First-principles data

compound  space group  system  theory  result
MoFeCoPb  F-43m  -  PBEsol  electronic density of states near the Fermi level (within about 0.2 eV) 0.881 states/eV per atom; average Fermi velocity 2.013 10⁵ m/s; spin polarization P close to the Fermi level 67.66 %; Hill-averaged shear modulus G_H 47.76 GPa; VRH-averaged elastic modulus E 132.7 GPa; elastic constant C11 234.3 GPa
Si5C3Ge2  I-4m2  +1.6% biaxial strain in the (001) plane, other dimensions held  optB88-vdW  electronic density of states near the Fermi level (within about 0.2 eV) 0.163 states/eV per atom